Within r2SCAN, the 12 O atoms (those within 4 Å of the defect) at an O vacancy (charge +2; the missing O was bonded to 1 In, 1 Ga and 1 Zn; nearest metals Zn at 2.2 Å, Ga at 3.0 Å, Zn at 3.4 Å, In at 3.4 Å and Zn at 3.4 Å) in a-InGaZnO4 at a low density of 5.24 g/cm³ (remark: not checked against measurements; a learned potential made the glass; the structure isn't a minimum in HSE06; includes a lasting rearrangement of the glass; without the cell's charged background, about 0.2 eV higher per unit of positive charge) is found to have an average defect-induced change in the initial-state O 1s binding energy of the same atoms of -0.02 eV.